AM05 gives Mg4ScAg in P4/mmm a lowest optical-branch frequency at the BZ center (negative for an imaginary mode) of 83.64 cm⁻¹.
SevenNet-l3i5 (machine-learned potential) predicts that Pt2Co4AlGa5 in I4/mmm has a lowest optical-branch frequency at the BZ center (negative for an imaginary mode) of 38.30 cm⁻¹.